Computed values

monoclinic Zn3Hg5Se4Te4 in Cm, monoclinic was studied in DFT-HSE06 (remark: doubtful: it includes the strain energy of another functional's geometry), where its ΔE_mix vs. P3m1 Zn2SeTe and P3m1 Hg2SeTe equals 15.75 meV per atom.
Within B1WC, monoclinic Zn5Hg3Se4Te4 in Cm, monoclinic (remark: doubtful: it includes the strain energy of another functional's geometry) is found to have a ΔE_mix vs. P3m1 Zn2SeTe and P3m1 Hg2SeTe of 16.95 meV per atom.